Computed values

Q: What does rev-vdW-DF2 give for Mo(NtBu)2(NMe2)2 adsorbed on W(110), with half a layer of O in threefold hollows (2×1) (undissociated, 0.59 molecules/nm²)?
A: The shortest bond from adsorbate N to surface W is 2.34 Å.